{"compound": "SnGe", "space_group": "P-6m2", "system": "+1.5% uniaxial strain along [0001]", "method": "HISS", "density of states N(E) averaged over approximately EF ± 0.2 eV [states/eV per atom]": 0.009}
{"compound": "V₂CSn MAX phase", "method": "r2SCAN", "density of states N(E) averaged over approximately EF ± 0.2 eV [states/eV per atom]": 0.682}
{"compound": "InGa₃NAs₃", "space_group": "Pm, monoclinic", "system": "ε_biax = +3% in the (010) plane", "method": "TM", "density of states N(E) averaged over approximately EF ± 0.2 eV [states/eV per atom]": 0.075}
{"compound": "Sn₂SiGe₃", "space_group": "P3m1, trigonal", "method": "r2SCAN", "density of states N(E) averaged over approximately EF ± 0.2 eV [states/eV per atom]": 0.033}